Calculated properties

When intergranular diffusion of silver along the Σ5(310)[001] symmetrical tilt boundary of bcc molybdenum is calculated with r²SCAN (remark: this method missed its lab check), the solute segregation energy from the preferred site in bulk molybdenum (negative for binding) is -0.73 eV.